Calculated properties

crystal  space group  system  functional  remark  result
initially bare MgO(100), then modified (O replaced by 2 Cl: 5.7 per nm²)  -  recoil ejection of MgCl from the surface, kick along the outward normal to the group MgCl as a whole with ligands that it shared with its neighbours, which has 5 Mg-Cl and 1 Cl-Mg bonds to the surface and whose Mg lies 1.42 Å below the highest atom, 1.41 nm² cell at 0 K  PBEsol on r2SCAN geometries  not checked against measurements  unrelaxed removal energy of neutral MgCl (all atoms fixed) 7.16 eV
2H-AlN  -  Zn–Y complex (Zn_Al–Y_Al), in its lowest form at each charge  hybrid DFT (HSE06)  not checked against measurements  minimum eigenvalue of the elastic dipole tensor P(q = +1), electron chemical potential at the VBM (positive for a defect that expands the host) 17.9 eV; P_2 (principal elastic dipole components ordered P_1 ≤ P_2 ≤ P_3, positive = expansive), q = +1, E_F = E_VBM 22.0 eV; largest elastic dipole eigenvalue at charge +1, Fermi energy at the valence-band maximum (positive if the lattice expands) 24.2 eV
fluorinated α-Al2O3(0001), with 5.1 terminal F and 5.1 bridging F per nm²  -  recoil ejection of AlF2 from the surface, kick along the outward normal to the group AlF2 as a whole with ligands that it shared with its neighbours, which has 2 Al-O and 2 F-Al bonds to the surface and whose Al lies 1.61 Å below the highest atom, 1.37 nm² cell at 0 K, one trajectory after a recoil of 14.82 eV  r2SCAN molecular dynamics  -  maximum substrate atom displacement at the moment of AlF2 escape 0.47 angstrom
bare InSb(110) surface  -  neutral As atom on Sb's site, 1.80 nm² cell  r2SCAN+rVV10  -  average As–host bond length in the topmost atomic layer 2.64 angstrom; average As–host bond length for As in the second atomic layer 2.67 angstrom; d_mean of the As–host bonds, As in the 3rd atomic layer 2.69 angstrom; mean host–As bond length, layer 4 2.67 angstrom; mean distance from arsenic in the sixth atomic layer to its bonded host neighbours 2.67 angstrom
MoSi2  I4/mmm, tetragonal  Mo-site In  DFT (r2SCAN)  -  QTAIM atomic charge q(In) 0.48 e; In site moment, m(In) 0 Bohr magnetons; relaxation volume 10.8 Å3; minimum In-Si distance 2.73 angstrom; minimum In-Mo distance 3.19 angstrom
amorphous Si2N2O with 1.7 × 10¹⁴ NH2/cm², 3.4 × 10¹⁴ OH/cm² and 3.4 × 10¹⁴ NH/cm²  -  etch step (*N)(*O)2Si(NH2) + HF(g) → (*O)2SiF(NH2) + *NH (HF breaking the Si-N back bond), at the Si that starts bonded to O at 1.63, O at 1.64, N at 1.71 and N at 1.72 Å, whose 1.72 Å bond breaks, 1.18 nm² cell  transition-state theory on HSE06-D3(BJ)//r2SCAN+rVV10  r2SCAN+rVV10 missed its lab check on barriers; a lower path may exist; its edge-sharing tetrahedra may be unusually reactive; one patch of a glass that a learned potential made; one site of one small amorphous model; the surface is metastable, as it has a lower form  log10 of the reaction rate per free site in s⁻¹ from the gas phase at 1 Torr and 250 °C -3.0; log10 of the reaction rate per free site in s⁻¹ from the gas phase at 1 Torr and 600 °C -0.9; log10(k/s⁻¹) for barrier crossing from the adsorbed state at 25 °C -11.1; log10(k/s⁻¹) for barrier crossing from the adsorbed state at 250 °C -0.7; log10(k/s⁻¹) for barrier crossing from the adsorbed state at 600 °C 4.8
interstitial C near the interface of SiO2 on 4H-SiC(1-100)  -  6.2 Å into the 4H-SiC from interface 2, bonded to 1 C + 2 Si at charge +2, bonded to 4 Si at charge -2  HISS  one site in one model; the defect moves or rebonds away from this site; its depth differs with its charge; the same calculation in HSE06 missed its lab check  Hubbard U of the defect level, U_eff, with q = -1 as the middle charge state 0.46 eV
Ba,W:HfO2, orthorhombic Pbcn, 3.12% Ba + 3.12% W on cation sites  -  stress-free, one quasi-random Hf30BaWO64 cell  HSE06 on r2SCAN+rVV10 geometries  not checked against measurements  ΔE relative to the polar Pca2_1 phase -32.7 meV per formula unit
breaking of the Nb-O bond in a cluster model of Nb2O5, NbO(OH)2-ONbO(OH)2, by aqueous H2O2 along a pathway that preserves the latter's O-O bond  -  3 further explicit waters, etchant at 1 mol/L, a path on which the metal first binds the new group  ωB97M-V/SMD//B3LYP-D4  this method missed its lab check; includes the metal's uptake of water; the metal may hold too few waters; forms with a further bridge, which can be much lower, were left out  ΔE_el(separated reactants → reactant complex) -111.9 kJ/mol; second-intermediate electronic energy (bond not yet cleaved, incoming non-water group coordinated to the metal, zero at infinitely separated reactants) -103.3 kJ/mol; third-step (H transfer) transition-state electronic energy relative to the reactants at infinite separation -88.0 kJ/mol
3C-SiC  F-43m  interstitial Mo, in the lowest form on its migration path  DFT-PBEsol  not checked against measurements  Ω_rel at q = 0 17.9 Å3
an In vacancy near the interface of Al2O3 on In-terminated InP(001)  -  1.2 Å into the InP from interface 1, the upper cation-terminated (001) face of InP against Al2O3, at a site bonded to 2 O + 2 P  DFT (r2SCAN)  one site in one model; a metastable level in HSE06; the defect moves or rebonds away from this site; includes a wider rearrangement of the stack; not converged with the cell's size; the same calculation in HSE06 missed its lab check  defect transition level (+1/0) above E_V of InP 0.93 eV
amorphous In-Ga-Zn oxide (In:Ga:Zn = 5:1:3)  -  O atom (bonded to 1 In, 1 Ga and 2 Zn; 3.26 Å from the defect) at interstitial H (charge +1; as a hydroxyl; nearest metals Ga at 2.3 Å, In at 2.5 Å, Ga at 2.8 Å, In at 2.9 Å and Zn at 3.0 Å)  HSE06 on r2SCAN geometries  such values missed their lab check; a learned potential made the glass; includes a lasting rearrangement of the glass  ¹⁷O quadrupolar coupling constant C_Q -2.68 MHz
water attack on cluster-modeled SiGe (Si(GeH3)(OH)2-GeH3) with Si-Ge bond rupture in aqueous solution  -  2 further explicit waters, in pure water, an alternative to the lowest path found, direct path with no adduct  LC-ωPBE-D3(BJ)/SMD//B3LYP-D4  this method missed its lab check; ωB97M-V's barriers for Ge and SiGe are far above those from measured etch rates  Gibbs free energy barrier at 25 °C (largest rise from the reactants or any preceding minimum) 102.3 kJ/mol
La2Si2O7 with an amorphous structure  -  one He atom  PBE0-D3(BJ) on r2SCAN+rVV10 geometries  not checked against measurements; a learned potential made the glass  solution energy at the most stable site (relative to the free gas, negative if bound, median of 5 cells) 0.03 eV
pre-reaction complex of the gas-phase protolysis HfFI3 + HF → HfF2I2 + HI  -  singlet  PBE0-D3(BJ)//ωB97X-D3(BJ)  not checked against measurements  H(298 K) − ΣH(free reactants, 298 K) -25.9 kJ/mol
loss of one I atom from adsorbed SiFI2 to the surface, forming SiFI* and I*, on Si-terminated Mo5Si3(110)  -  -  optB88-vdW//rev-vdW-DF2  the same calculation in rev-vdW-DF2 missed its lab check; further bonds break past the saddle  forward activation barrier from the adsorbed reactant 0.09 eV
InP  P63mc, hexagonal  wurtzite structure, in tension along [2-1-10], other stresses relaxed  DFT (r2SCAN)  this method missed its lab check  ideal strength in tension (first peak of the true stress vs. strain curve) 11.3 GPa; theoretical strength as a fraction of the modulus of elasticity E 0.122
reaction Ti(N(CH3)2)3(Cp)* → Ti(N(CH3)2)2(Cp)* + N(CH3)2* on Si-terminated C54-TiSi2(111) precovered with 17.6 Ti per nm²  -  1.82 nm² cell  harmonic transition-state theory on optB88-vdW//rev-vdW-DF2  the same calculation in rev-vdW-DF2 missed its lab check on clean surfaces' barriers; the program warned about an electronic state; an adsorbed state may be short-lived; the surface itself rearranges; may be too fast, as any rise to the separated fragments isn't counted  log10 k_f(200 °C) in s⁻¹ 6.7; log10 k_f(300 °C) in s⁻¹ 7.7; log10 k_f(400 °C) in s⁻¹ 8.4
clean platinum (111) surface  -  ordered monolayer of the phosphonic acid C4H11O3P (R-PO(OH)2 → RPO3* + H2, R = butyl), 4.28 molecules per nm², 2 per cell  BEEF-vdW on rev-vdW-DF2 geometries  not checked against measurements  reaction energy per molecule relative to the uncoated surface and gas-phase molecules (negative = favorable) 0.47 eV; substrate work function before coating 5.92 eV
Mo(110)/amorphous SiO2/Mo(110) with an excess of 1.8 O atoms nm⁻²  -  Mo atom (bonded to 1 Ti at 2.59 Å, 10 Mo at 2.61 to 3.20 Å and 1 Si at 2.88 Å; bonded to the added Ti; in the electrode's outer plane) at Ti on Si's site (2.5 Å into the amorphous SiO2 from the electrode's outer plane) in a stack  LAK ΔSCF on r2SCAN geometries  atoms' shifts narrowly missed their lab check; one small model of the interface; the stack has a lower, rebuilt form; includes a wider rearrangement of the stack  Mo 3d CLS vs. the same atom with the defect absent -0.26 eV
reaction of the F⁻ anion with ScF2(H2O)–OSc(OH)2(H2O) (model compound for Sc2O3) that cleaves the Sc–O linkage in water  -  3 further explicit waters, etchant at 1 mol/L, a path on which the metal first binds the new group  ωB97M-V/SMD//B3LYP-D4  this method missed its lab check; the metal has fewer neighbors than in many solids, so may react far more easily than its film; the metal may hold too few waters; ωB97M-V's barriers on metals are below measured ones; forms with a further bridge, which can be much lower, were left out  ΔG‡ component at 25 °C from the electronic energy in vacuum -31.3 kJ/mol; implicit-solvent correction to the activation free energy at 25 °C 92.2 kJ/mol; vibrational zero-point term in the activation Gibbs energy at T = 25 °C -13.6 kJ/mol; thermal enthalpy term in the activation free energy at 25 °C -6.7 kJ/mol; entropy correction (-TΔS) to the Gibbs activation energy at 25 °C 12.6 kJ/mol
zinc-blende GaAs  F-43m, cubic  vacancy–Si complex (V_As–Si_As), net spin 0 μB at charge 0 and 1 μB at charge -1  hybrid DFT (HSE06)  one charge is never the lowest (negative U); other motions may carry the capture; such barriers missed their lab check, and real ones can be far lower  Marcus barrier height for hole trapping at the defect with charge -1 0.27 eV
NH2 adsorbed on Ru(0001) precovered with 1.3 hfac per nm²  -  1.59 nm² cell, hfac: hexafluoroacetylacetonate  RPBE//rev-vdW-DF2  the same calculation in rev-vdW-DF2 missed its lab check on clean surfaces  energy of formation from NH3(g) and H2(g) -0.14 eV
amorphous 1:3:6 indium-gallium-zinc oxide  -  O atom (neighbours Zn at 1.98 Å (which has 4 O), Zn at 2.03 Å (5 O), Zn at 2.05 Å (4 O), In at 2.18 Å (5 O)), defect-free, quenched sample 8, 1 eV broadening, energy scale calibrated to ZnO's measured peak  r2SCAN with a full core hole  not checked against measurements; a learned potential made the glass  σ_peak (O K-edge absorption, 1st of 2 peaks) 1.09 Mb; X-ray absorption cross-section σ at the 2nd of 2 O K-edge peaks 0.77 Mb
wurtzite GaN  P63mc, hexagonal  Mg–Be complex (Mg_Ga–Be_Ga), charge -1, spin 1/2, about C1 symmetry, nucleus: Mg with 4 N at 2.01 to 2.21 Å, part of the defect, 2.21 Å from the atom with the most spin  r2SCAN on HSE06 geometries  -  e²qQ/h for ²⁵Mg 13.7 MHz; net spin within the atom's Voronoi cell 0.025 electrons
trivalent silicon center (three Si-Si back bonds) plus added oxygen near the (001) Si/HfO2 boundary  -  0.7 Å into the Si from interface 2, the lower (001) face of Si against HfO2  DFT (r2SCAN)  one site in one model; the site was built around H, so may be tight; a lower structure may be missing; the passivant also bonds to other atoms; not checked against measurements  passivation reaction energy ΔE_r (products minus reactants, O2 molecules as the atom reservoir, E_F at mid-gap of Si) -4.80 eV; energy of passivation by H2O with release of H2 (exothermic if negative), Fermi level at mid-gap of silicon -2.31 eV
pre-reactive complex for the oxidative addition reaction RuCl4 + N2H4 → Ru(NH2)2Cl4 in the gas phase  -  singlet  PW6B95-D3(BJ)//ωB97X-D3(BJ)  not checked against measurements; a ground state's spin is unsure; spin-contaminated  H(298 K) − ΣH(free reactants, 298 K) -120.3 kJ/mol
wurtzite ZnO  P63mc, hexagonal  H–Sn complex (H_i–Sn_Zn), net spin 0 μB at charge +3 and 1 μB at charge +2, in a metastable form at charge +3  HISS  one charge is never the lowest (negative U); the pair isn't bound at some charges; one vibration describes it poorly; such barriers missed their lab check, and real ones can be far lower  classical activation energy for hole capture at charge +2, from the CC diagram 0.00 eV
intact Al-Sn bond near the interface of a-Al2O3 on SnO(001)  -  0.7 Å into the SnO from interface 1, total charge +1, reaction: Al-H-Sn → Al-Sn + H on a nearby anion  r2SCAN+rVV10  one path at one site in one model; not checked against measurements  E_a (forward) 0.47 eV; backward barrier 1.58 eV; reaction energy -1.11 eV
clean tungsten (110) surface  -  ordered monolayer of the alkyne C20H38 (R-C≡CH → RCC* + ½ H2, R = octadecyl)  r2SCAN+rVV10 on rev-vdW-DF2 geometries  not checked against measurements; a small difference, which magnifies errors  reaction energy ΔE_r per molecule inserted into the monolayer (from 3.54 to 4.04 molecules/nm², negative if downhill) -4.7 eV; reaction energy ΔE_r per molecule inserted into the monolayer (from 4.04 to 4.72 molecules/nm², negative if downhill) -5.4 eV
cleavage of the Si–Si bond in the Si cluster model Si(OH)3-SiF3 by aqueous F⁻  -  3 further explicit waters, etchant at 1 mol/L, associative path  ωB97M-V/SMD//B3LYP-D4  this method missed its lab check; the change with temperature is unreliable  Gibbs free energy barrier at 80 °C (largest rise from the reactants or any preceding minimum) 34.7 kJ/mol; log₁₀(k_TST/s⁻¹) per bond (80 °C, [etchant] = 1 M) 7.7
OH on the (111) surface of rhodium precovered with 11.9 fluorine atoms per nm²  -  1.01 nm² cell  r2SCAN+rVV10//rev-vdW-DF2  the same calculation in rev-vdW-DF2 missed its lab check on clean surfaces; the slab's lower magnetic state isn't used  energy of formation from H2O(g) and H2(g) 0.30 eV; change in adsorption energy relative to the clean surface (positive = weaker binding) 0.48 eV